Calculated properties

Q: What does scalar-relativistic ωB97M-V give for an isolated Se⁰–Lu⁰ atom pair (lowest electronic state found, head-on collision, by centre-of-mass energy) (remark: not checked against measurements)?
A: The distance of closest approach (at 1 eV) is 1.850 Å, the distance of closest approach (at 3 eV) is 1.787 Å, the distance of closest approach (at 10 eV) is 1.639 Å, the distance of closest approach (at 30 eV) is 1.422 Å, the distance of closest approach (at 100 eV) is 1.144 Å and the distance of closest approach (at 300 eV) is 0.902 Å.

Q: What does scalar-relativistic r2SCAN give for an isolated Ti⁰–W⁰ atom pair (lowest electronic state found, head-on collision, by centre-of-mass energy) (remark: not checked against measurements)?
A: The distance of closest approach (at 300 eV) is 0.836 Å, the distance of closest approach (at 1000 eV) is 0.621 Å and the distance of closest approach (at 3000 eV) is 0.445 Å.

Q: What does scalar-relativistic LDA give for an isolated P⁰–As⁰ atom pair (lowest electronic state found, head-on collision, by centre-of-mass energy) (remark: not checked against measurements)?
A: The distance of closest approach (at 1000 eV) is 0.4975 Å and the distance of closest approach (at 3000 eV) is 0.3282 Å.

Task: estimate the scalar-relativistic MP2 result for an isolated Fe⁰–Lu⁰ atom pair (lowest electronic state found, head-on collision, by centre-of-mass energy) (remark: not checked against measurements; less sure, as one determinant describes the pair poorly; far from CCSD(T), as second order isn't enough).
Answer: distance of closest approach (at 3 eV) 1.517 Å and distance of closest approach (at 10 eV) 1.374 Å

Q: What does scalar-relativistic LDA give for an isolated V⁰–Tl⁰ atom pair (lowest electronic state found, head-on collision, by centre-of-mass energy) (remark: not checked against measurements)?
A: The distance of closest approach (at 300 eV) is 0.883 Å, the distance of closest approach (at 1000 eV) is 0.650 Å and the distance of closest approach (at 3000 eV) is 0.4655 Å.

Q: What does scalar-relativistic MP2 give for an isolated pair of neutral P and W atoms (lowest electronic state found, head-on collision, by centre-of-mass energy) (remark: not checked against measurements)?
A: The distance of closest approach (at 1000 eV) is 0.571 Å.

Q: What does scalar-relativistic LDA give for an isolated Sc⁰–Kr⁰ atom pair (lowest electronic state found, head-on collision, by centre-of-mass energy) (remark: not checked against measurements)?
A: The distance of closest approach (at 1000 eV) is 0.548 Å and the distance of closest approach (at 3000 eV) is 0.3796 Å.

Q: What does scalar-relativistic CCSD(T) give for an isolated K⁰–Ca⁰ atom pair (lowest electronic state found, head-on collision, by centre-of-mass energy) (remark: not checked against measurements)?
A: The distance of closest approach (at 1 eV) is 2.863 Å, the distance of closest approach (at 3 eV) is 2.285 Å, the distance of closest approach (at 10 eV) is 1.741 Å, the distance of closest approach (at 30 eV) is 1.366 Å, the distance of closest approach (at 100 eV) is 0.987 Å and the distance of closest approach (at 300 eV) is 0.728 Å.

Q: What does scalar-relativistic CCSD(T) give for an isolated Sc⁰–Se⁰ atom pair (lowest electronic state found, head-on collision, by centre-of-mass energy) (remark: not checked against measurements)?
A: The distance of closest approach (at 1000 eV) is 0.538 Å and the distance of closest approach (at 3000 eV) is 0.3727 Å.

Q: What does scalar-relativistic r2SCAN give for an isolated B⁰–F⁰ atom pair (lowest electronic state found, head-on collision, by centre-of-mass energy) (remark: not checked against measurements)?
A: The distance of closest approach (at 1000 eV) is 0.2101 Å and the distance of closest approach (at 3000 eV) is 0.1129 Å.

Q: What does scalar-relativistic ωB97M-V give for an isolated P⁰–I⁰ atom pair (lowest electronic state found, head-on collision, by centre-of-mass energy) (remark: not checked against measurements)?
A: The distance of closest approach (at 1 eV) is 1.878 Å, the distance of closest approach (at 3 eV) is 1.796 Å, the distance of closest approach (at 10 eV) is 1.627 Å, the distance of closest approach (at 30 eV) is 1.403 Å, the distance of closest approach (at 100 eV) is 1.098 Å and the distance of closest approach (at 300 eV) is 0.821 Å.

Q: What does scalar-relativistic Hartree-Fock give for an isolated Sn⁰–Ir⁰ atom pair (lowest electronic state found, head-on collision, by centre-of-mass energy) (remark: not checked against measurements; lacks spin-orbit coupling, which matters here)?
A: The distance of closest approach (at 1 eV) is 2.091 Å, the distance of closest approach (at 3 eV) is 1.987 Å, the distance of closest approach (at 10 eV) is 1.784 Å, the distance of closest approach (at 30 eV) is 1.548 Å, the distance of closest approach (at 100 eV) is 1.264 Å and the distance of closest approach (at 300 eV) is 1.006 Å.

Q: What does scalar-relativistic MP2 give for a single gas-phase pair of neutral Pd atoms (lowest electronic state found, head-on collision, by centre-of-mass energy) (remark: not checked against measurements)?
A: The distance of closest approach (at 1000 eV) is 0.699 Å and the distance of closest approach (at 3000 eV) is 0.502 Å.

Q: What does scalar-relativistic MP2 give for an isolated Na⁰–Xe⁰ atom pair (lowest electronic state found, head-on collision, by centre-of-mass energy) (remark: not checked against measurements; the basis may hold a barely bound electron too tightly)?
A: The distance of closest approach (at 3000 eV) is 0.350 Å.

Q: What does scalar-relativistic Hartree-Fock give for an isolated Ti⁰–V⁰ atom pair (lowest electronic state found, head-on collision, by centre-of-mass energy) (remark: not checked against measurements)?
A: The distance of closest approach (at 10 eV) is 1.489 Å, the distance of closest approach (at 30 eV) is 1.185 Å, the distance of closest approach (at 100 eV) is 0.913 Å, the distance of closest approach (at 300 eV) is 0.695 Å, the distance of closest approach (at 1000 eV) is 0.4955 Å and the distance of closest approach (at 3000 eV) is 0.3315 Å.

Q: What does scalar-relativistic Hartree-Fock give for an isolated Ni⁰–Se⁰ atom pair (lowest electronic state found, head-on collision, by centre-of-mass energy) (remark: not checked against measurements)?
A: The distance of closest approach (at 1000 eV) is 0.570 Å and the distance of closest approach (at 3000 eV) is 0.396 Å.

Task: estimate the scalar-relativistic PBE0 result for a single gas-phase pair of neutral W atoms (lowest electronic state found, head-on collision, by centre-of-mass energy) (remark: not checked against measurements).
Answer: distance of closest approach (at 300 eV) 0.975 Å, distance of closest approach (at 1000 eV) 0.755 Å and distance of closest approach (at 3000 eV) 0.576 Å

Q: What does scalar-relativistic LDA give for an isolated pair of neutral F atoms (lowest electronic state found, head-on collision, by centre-of-mass energy) (remark: not checked against measurements)?
A: The distance of closest approach (at 1000 eV) is 0.2796 Å and the distance of closest approach (at 3000 eV) is 0.156 Å.

Task: estimate the scalar-relativistic ωB97M-V result for an isolated Mo⁰–Ta⁰ atom pair (lowest electronic state found, head-on collision, by centre-of-mass energy) (remark: not checked against measurements; lacks spin-orbit coupling, which matters here).
Answer: distance of closest approach (at 1 eV) 1.706 Å, distance of closest approach (at 3 eV) 1.643 Å, distance of closest approach (at 10 eV) 1.519 Å, distance of closest approach (at 30 eV) 1.360 Å and distance of closest approach (at 100 eV) 1.144 Å

Q: What does scalar-relativistic MP2 give for an isolated He⁰–Te⁰ atom pair (lowest electronic state found, head-on collision, by centre-of-mass energy) (remark: not checked against measurements)?
A: The distance of closest approach (at 1 eV) is 2.065 Å, the distance of closest approach (at 3 eV) is 1.500 Å, the distance of closest approach (at 10 eV) is 1.176 Å, the distance of closest approach (at 30 eV) is 0.936 Å, the distance of closest approach (at 100 eV) is 0.684 Å and the distance of closest approach (at 300 eV) is 0.4649 Å.

Q: What does scalar-relativistic Hartree-Fock give for an isolated Mg⁰–Rh⁰ atom pair (lowest electronic state found, head-on collision, by centre-of-mass energy) (remark: not checked against measurements)?
A: The distance of closest approach (at 1000 eV) is 0.507 Å and the distance of closest approach (at 3000 eV) is 0.3377 Å.

Q: What does scalar-relativistic LDA give for an isolated Ti⁰–Os⁰ atom pair (lowest electronic state found, head-on collision, by centre-of-mass energy) (remark: not checked against measurements; lacks spin-orbit coupling, which matters here)?
A: The distance of closest approach (at 1 eV) is 1.453 Å, the distance of closest approach (at 3 eV) is 1.426 Å, the distance of closest approach (at 10 eV) is 1.353 Å, the distance of closest approach (at 30 eV) is 1.229 Å and the distance of closest approach (at 100 eV) is 1.036 Å.

Q: What does scalar-relativistic LDA give for a single gas-phase pair of neutral Tc atoms (lowest electronic state found, head-on collision, by centre-of-mass energy) (remark: not checked against measurements)?
A: The distance of closest approach (at 1 eV) is 1.543 Å, the distance of closest approach (at 3 eV) is 1.512 Å, the distance of closest approach (at 10 eV) is 1.432 Å, the distance of closest approach (at 30 eV) is 1.301 Å, the distance of closest approach (at 100 eV) is 1.102 Å and the distance of closest approach (at 300 eV) is 0.900 Å.

Q: What does scalar-relativistic Hartree-Fock give for an isolated Si⁰–V⁰ atom pair (lowest electronic state found, head-on collision, by centre-of-mass energy) (remark: not checked against measurements)?
A: The distance of closest approach (at 1000 eV) is 0.4407 Å and the distance of closest approach (at 3000 eV) is 0.2883 Å.